{"compound": "lanthanum yttriate (LaYO3)", "space_group": "R3c", "system": "temperature: 300", "method": "Boltzmann equation in PET-MAD, on a structure that the potential relaxed and DFT didn't", "off-diagonal share of the lattice thermal conductivity at room temperature in an MLIP-based BTE calculation [%]": 4, "τ_4ph⁻¹/τ_tot⁻¹ for heat-carrying phonons at room temperature (machine-learned potential, Boltzmann equation) [%]": 5, "phonon mean free path at 50% cumulative lattice thermal conductivity at room temperature (BTE, machine-learning potential) [nm]": 79.1, "phonon thermal conductivity along a at room temperature from the BTE with MLIP force constants [W/(m·K)]": 7.23, "phononic thermal conductivity κph parallel to the crystallographic b axis at room temperature from the BTE with a machine learning potential (MLP) [W/(m·K)]": 7.23, "c-axis phonon thermal conductivity κph at room temperature (Boltzmann transport equation, MLFF) [W/(m·K)]": 6.29}